First-principles data

[SevenNet-l3i5+D3(BJ) (machine-learned potential)] Na2TeSOF4 (Cm, monoclinic): formation energy = -1.85 eV/atom
[SevenNet-0 (machine-learned potential)] Ta2NbCN2 (Imm2, orthorhombic): lowest zone-center optical phonon frequency (negative if imaginary) = 80.34 1/cm
[r2SCAN meta-GGA] BaSr2CaO4 (Cmmm, orthorhombic): max. Γ phonon freq. (computed cell) = 436.4 1/cm, alloy formation enthalpy from the Cmmm parent compounds BaSr3O4 and BaCa3O4 = -3.722 meV/atom
[DFT (PBEsol)] Cd3Mg4S6Se (R3m, rhombohedral): bulk modulus = 57 GPa